Compound & System & Method & Remark & E(pre-reaction complex) − E(empty glass) − E(free molecule) [eV] \\
\hline
porous organosilicate glass (SiCOH) with two methyl groups to three Si (modelled as Si27C18O45H54) & reaction Si-CH3 + HCl → Si-Cl + CH4 of one molecule with one Si-CH3 bond, at one 1.83 Å bond picked as typical, with the attacked Si bonded to 3 O and 1 C, and the leaving C to 3 H and 1 Si at angles of 110°, 110° and 112° to the bond & PBE0-D3(BJ) on r2SCAN+rVV10 geometries & not checked against measurements; the glass is a bond-switching model & -0.36 \\